optB88-vdW predicts that Co7Cu (R-3m) has a density of states within about 0.4 eV of the Fermi level of 1.116 states/eV per atom, a spin polarisation near the Fermi level of -63.16 % and a largest spin moment on one atom of 1.628 μB.

AM05 gives a Ga_Si center in ordered PtCoSi0.5Ge0.5 (P4mm) (1 out of 4) (remark: doubtful: it includes the strain energy of another functional's geometry) a substitution energy of 1.5 eV.

HSE06 predicts that an In_Tl center in LiTlSe2 (I-42d) (1 out of 8) has a calculated widest gap near the Fermi level of 1.716 eV and a calculated gap between filled and empty levels of 1.716 eV.

PBEsol predicts that ordered Ba0.5Sr0.5AuAs0.25P0.75 (C2) (remark: doubtful: it relaxed to a cell whose proportions differ from the given one's by over 8%) has an energy of formation of -0.9 eV/atom.

MACE-MPA-0 (machine-learned potential) gives Pd3Ni5 (R-3m) an energy of formation of 0.1 eV/atom.

r²SCAN+rVV10 gives AuCoO2(11-20) (R-3m) (10.0-Å-thick slab) a net moment of 0.3 μB/atom.

HSE06 predicts that ordered CdS0.2Te0.8(100) (I-4m2) (4.5-Å-thick slab) has an electron affinity of 3.4 eV.

PBEsol predicts that LaIrRhSnP(100) (P4/nmm) (8.2-Å-thick slab) has a surface energy of 1.2 J/m2.

r²SCAN predicts that a Zr_Y center (16-fold site) in Y3Cu7Zn2 (C2/m) (1 out of 9) has a substitution energy of 0.4 eV.

r²SCAN predicts that a (100)-oriented slab of AgAlO2 (~11 Å thick, outermost Ag replaced by Cu) has an ionization energy of 4.7 eV.

r²SCAN predicts that LaNiAl4Ge2 (R-3m) has an energy of formation of -0.6 eV/atom.

HSE06 gives a v_C^× center in Ta2AlC (R3m) (28-site supercell) a density of states within about 0.4 eV of the Fermi level of 0.260 states/eV per atom.

PBEsol predicts that Sb substituting for Al (site 4 of 4) in kyanite (Al2SiO5) (P-1) (1 in 8) has a calculated widest gap near the Fermi level of 3.099 eV and a calculated gap between filled and empty levels of 3.099 eV. In the lab, undoped Al2SiO5 (kyanite, P-1) shows a band gap of 9.4 eV (300 K, normal-incidence specular reflectance).

HSE03 gives the (10-10) surface of Mg5Bi (R32) (9.6 Å film) a work function of 3.5 eV.

SOGGA gives Hf3Ti2In(010) (Cmmm) (13.2-Å-thick slab) a work function of 4.0 eV.

SevenNet-l3i5 (machine-learned potential) predicts that Ba2Mg6SiGe2 (Amm2) has a bulk modulus of 36 GPa.

r²SCAN gives Zr4TiZn (Cmmm) a volume of 21 Å³/atom.

PBEsol gives Hf2Zr2Pt3Au (I4mm) a longitudinal speed of sound in a polycrystal of 3.969 km/s, a transverse speed of sound in a polycrystal of 2.041 km/s and an elastic Debye temperature of 257.5 K.

HISS predicts that a two-dimensional (2D) nanosheet of VSnS4 (Pmn21) (1L nanosheet) (remark: doubtful: this k-mesh is coarse for a metal) has an ionization energy of 7.0 eV.

HSE03 gives Ti3WAl2C2(11-20) (P3m1) (6.0-Å-thick slab) a density of states within about 0.2 eV of the Fermi level of 0.442 states/eV per atom.

LDA predicts that Ir2Si(100) (Pnma) (7.9-Å-thick slab) (remark: doubtful: it includes the strain energy of another functional's geometry) has a surface energy of 3.1 J/m2.

HSE06 predicts that Fe substituting for Mn in CsMnCl3 (Pm-3m) (1 in 8) (remark: doubtful) has a calculated widest gap near the Fermi level of 3.951 eV.

optB86b-vdW gives a Sb_Hg center (site 3 of 3) in ordered Mg0.125Cd0.5Hg0.375S (P3m1) (1 out of 9) (remark: doubtful: it includes the strain energy of another functional's geometry) a substitution energy of 1.1 eV.

r²SCAN gives a Ge_Ga center (site 1 of 4) in ordered In0.375Ga0.625P (Fmm2) (1 out of 10) a substitution energy of 1.9 eV.

LDA gives MgHg2Se3(100) (Imm2) (6.5-Å-thick slab) an electron affinity of 4.4 eV.

r²SCAN predicts that Ba2Sr2Se3Te (I4/mmm) has an elastic constant C44 of 17.46 GPa, an energy of mixing from Ba4Se3Te and Sr4Se3Te in the I4/mmm structure of 37.59 meV/atom, a Poisson's ratio (Hill average) of 0.244, a longitudinal speed of sound in a polycrystal of 3.857 km/s, a transverse speed of sound in a polycrystal of 2.244 km/s and an elastic Debye temperature of 224.6 K.

PBEsol gives PoGa2Se4(100) (I4/m) (11.3-Å-thick slab) an ionization energy of 5.4 eV.

AM05 gives C substituting for N (next to 2 Mg, 3 Nb and 1 Sc) in MgScNb2N4 (P2/m) (1 in 16) (remark: doubtful: it includes the strain energy of another functional's geometry) a substitution energy of 2.3 eV.

PET-MAD-S 1.6 (machine-learned potential) predicts that PdAu8 (I4/mmm) has a lowest optical phonon at the zone centre (negative if imaginary) of 66.13 cm⁻¹.

r²SCAN+rVV10 predicts that Ni5Si (Pmmn) has a volume of 10 Å³/atom.

rev-vdW-DF2 gives ordered SrPb2O2Br0.5Cl1.5 (P1) an energy of formation of -1.8 eV/atom.

RS-DDH predicts that a H_i^× center in rock-salt SrS (Fm-3m) (32-site supercell) has a calculated gap between filled and empty levels of 2.306 eV, a net spin moment of the cell of 1 μB and a largest spin moment on one atom of 0.255 μB.